formula  system  method  remark  result
surface obtained by adding 13.5 F atoms per nm² to pristine Si(100) with tilted dimers in p(2×2) order  one impact of a neutral 15 eV Ar atom, normal incidence, aimed at a point 0.1 Å from the middle of the widest gap between the top atoms, trajectory passing 1.44 Å from F 0.5 Å below the top and 0.89 Å from Si 3.5 Å below the top, slab at 0 K, depth measured down from the host's highest atom, negative above it  r2SCAN molecular dynamics  one trajectory, not a mean  distance of the incident particle from the nearest target atom 289.8 fs into the simulation 3.55 Å
TiN(100) surface without adsorbates  one impact of a neutral 25 eV Cl atom, at normal incidence onto a 0 K slab, trajectory passing 1.08 Å from N at the top and 1.12 Å from Ti 0.2 Å lower, depths measured from the host's highest atom, positive downward, negative above  r2SCAN molecular dynamics  one trajectory, not a mean  distance of the incident particle from the nearest target atom 41.5 fs into the simulation 2.00 Å; distance of the incident particle from the nearest target atom 63.1 fs into the simulation 2.78 Å; distance of the incident particle from the nearest target atom 98.7 fs into the simulation 2.49 Å; distance of the incident particle from the nearest target atom 128.5 fs into the simulation 3.07 Å; distance of the incident particle from the nearest target atom 144.7 fs into the simulation 3.24 Å; distance of the incident particle from the nearest target atom 183.3 fs into the simulation 4.13 Å
MgO(100) surface without adsorbates  one impact of a neutral 15 eV Ar atom, normal incidence, aimed 0.1 Å from the highest atom (O), path passing 0.09 Å from O at the top and 0.10 Å from Mg 2.1 Å below the top, slab at 0 K, depth below the host's highest atom (negative above)  r2SCAN molecular dynamics  one trajectory, not a mean  distance of the incident particle from the nearest target atom 1.3 fs into the simulation 3.54 Å; distance of the incident particle from the nearest target atom 8.9 fs into the simulation 2.89 Å; distance of the incident particle from the nearest target atom 16.7 fs into the simulation 2.27 Å; distance of the incident particle from the nearest target atom 25.2 fs into the simulation 1.81 Å; distance of the incident particle from the nearest target atom 27.3 fs into the simulation 1.80 Å; distance of the incident particle from the nearest target atom 52.2 fs into the simulation 2.08 Å
(101) surface of α-cristobalite (SiO2) with 4.9 F nm⁻²  one impact of a neutral 25 eV Ar atom, θ = 0°, impact point 0.1 Å from the uppermost Si atom, impact parameter 0.72 Å to an F at +1.3 Å and 0.10 Å to an Si at −0.1 Å relative to the top, Ts = 0 K, depth positive below the highest host atom, negative above  r2SCAN molecular dynamics  one trajectory, not a mean  distance of the incident particle from the nearest target atom 68.2 fs into the simulation 2.70 Å; distance of the incident particle from the nearest target atom 111.5 fs into the simulation 3.11 Å; distance of the incident particle from the nearest target atom 155.4 fs into the simulation 2.70 Å; distance of the incident particle from the nearest target atom 176.4 fs into the simulation 2.85 Å; distance of the incident particle from the nearest target atom 219.1 fs into the simulation 3.69 Å
fluorinated monoclinic HfO2(-111) with 18.3 F per nm², after 4.6 exchanges per nm² of O for 2 F  one impact of a neutral 25 eV Ar atom, target at 0 K, bombarded at normal incidence, line of incidence 0.85 Å from F (2.1 Å below the surface) and 1.61 Å from Hf (2.9 Å below), depth zero at the highest host atom, negative on the vacuum side  r2SCAN molecular dynamics  one trajectory, not a mean  distance of the incident particle from the nearest target atom 34.7 fs into the simulation 1.67 Å; distance of the incident particle from the nearest target atom 39 fs into the simulation 1.83 Å; distance of the incident particle from the nearest target atom 62.5 fs into the simulation 2.16 Å; distance of the incident particle from the nearest target atom 110.1 fs into the simulation 2.12 Å; distance of the incident particle from the nearest target atom 181.9 fs into the simulation 2.78 Å; distance of the incident particle from the nearest target atom 223.9 fs into the simulation 3.51 Å